DFT results

Compound  Symmetry  Case  Functional  Remark  Result  experimental value
KAlF4  No. 119  on the lattice of KGaF4  B3LYP  -  calculated band gap 9.0 eV  -
W4MoN5  No. 187  -  PBEsol  -  density of states within about 0.2 eV of the Fermi level 0.513 states/eV per atom  -
Ba4Se3S  No. 221  -  MACE-MPA-0 (machine-learned potential)  -  longitudinal speed of sound in a polycrystal 3.982 km/s; transverse speed of sound in a polycrystal 2.260 km/s; elastic Debye temperature 226.0 K  -
Ag2TaNbO6  No. 146  +2.4% biaxial strain in the (11-20) plane  LDA  -  calculated smallest direct gap 1.853 eV  -
4H-Si  -  +3% biaxial strain in the (11-20) plane, other dimensions held  GFN1-xTB (tight binding)  -  hole mass (harmonic mean over directions) 0.397 m_e; energy relative to the unstrained cell 21.76 meV/atom; mean in-plane stress, positive in tension 4.727 GPa  unstrained Si (Fd-3m): hole mass = 0.5 m_e (single effective mass)
c-ZrO2  -  -  MS2  -  formation energy -3.6 eV per atom  ZrO2 (phase not stated): formation enthalpy = -1100.8 kJ/mol, or -3.803 eV/atom (298 K)
Li2NbTaO6  No. 148  R-3 order with 0% unlike pairs  revPBE  doubtful: it includes the strain energy of another functional's geometry  formation energy -2.5 eV per atom  -
Sc2GaAlN4  P3m1  on the lattice of In2GaAlN4  PBE  -  calculated smallest direct gap 2.342 eV  -
Na3AsSe3  No. 161  on the lattice of Ag3AsSe3  r²SCAN  -  calculated band gap 1.9 eV  -
Ba2FeNbO6  No. 123  +1.5% biaxial strain in the (001) plane  CHGNet 0.3.0 (machine-learned potential)  -  energy relative to the unstrained cell 4.837 meV/atom; mean in-plane stress, positive in tension 3.628 GPa  -
IrPd2NiGe2  P-4m2  +2.4% uniaxial strain along [100]  PBE  -  volume 15 Å³ per atom  -
BP  P-6m2  -2% biaxial strain in the (0001) plane  LDA  -  energy relative to the unstrained cell 22.86 meV/atom; mean in-plane stress, positive in tension -12.24 GPa  -
RhNiAl2  No. 123  -3.6% biaxial strain in the (001) plane  PBEsol  -  lattice constant a 2.825 Å; lattice constant c 6.144 Å; density 7.301 g/cm³; mean distance to the nearest neighbour 2.503 Å; shortest distance from Al to its first shell of neighbours 2.485 Å; longest distance from Al to its first shell of neighbours 3.187 Å  -
Ge2SiC  No. 115  +1% biaxial strain in the (001) plane  PBEsol  -  volume 17 Å³ per atom  -
Ti2HfCN2  P3m1  -1.2% biaxial strain in the (0001) plane  RPBE  -  volume 11 Å³ per atom  -
Mn5Co3N2  No. 25  -  LDA  doubtful  density of states within about 0.2 eV of the Fermi level 0.811 states/eV per atom; spin polarisation near the Fermi level 30.36 %; largest spin moment on one atom 2.613 μB  -